Simulation summary

Compound  Space group  System  Functional  Remark  Result
trigonal Y$_2$Cs$_2$S$_3$Te  P3m1  -1.5% (0001) biaxial strain  r²SCAN  -  ΔE vs. the undeformed cell 3.838 meV/atom; avg. in-plane stress (+ = tension) -1.332 GPa
trigonal AlBNP  P3m1  -1.5% (0001) biaxial strain  PET-OMAD-S (machine-learned potential)  -  ΔE vs. the undeformed cell 6.723 meV/atom; avg. in-plane stress (+ = tension) -6.475 GPa
Ge3N4  P31c  -1.2% uniaxial strain along [11-20]  GGA-PBEsol  -  ΔE vs. the undeformed cell 1.338 meV/atom; stress along the uniaxial loading direction (positive for tension) -2.789 GPa
tetragonal MnCrCaP$_2$  I$\bar{4}$m2  -3% (100) biaxial strain  r²SCAN  doubtful  ΔE vs. the undeformed cell 11.73 meV/atom; avg. in-plane stress (+ = tension) -3.768 GPa
NiAu3  P4/mmm  -3% biaxial strain in the (001) plane  MACE-MPA-0 (machine-learned potential)  -  ΔE vs. the undeformed cell 6.899 meV/atom; avg. in-plane stress (+ = tension) -2.708 GPa
alpha-mercury sulfide  -  biaxially strained by +1.6% in the (11$\bar{2}$0) plane, cell otherwise fixed  r2SCAN+D4+SOC  -  ΔE vs. the undeformed cell 1.976 meV/atom; avg. in-plane stress (+ = tension) 0.770 GPa
Zn2SSe  R3m  +2% biaxial strain in the (0001) plane, other dimensions held  r2SCAN-L  -  ΔE vs. the undeformed cell 7.962 meV/atom; avg. in-plane stress (+ = tension) 3.108 GPa
diamond cubic tin  -  +0.5% (110) biaxial strain  GFN1-xTB (tight binding)  -  ΔE vs. the undeformed cell 0.562 meV/atom; avg. in-plane stress (+ = tension) 0.484 GPa